{"formula": "BiCl2F", "sg": "Pnma", "xc": "r2SCAN+D4", "formation energy from the elements [eV atom⁻¹]": -1.67}
{"formula": "TaOF3", "sg": "P2_12_12_1", "xc": "r2SCAN+rVV10", "V/N [Å3/atom]": 14.5}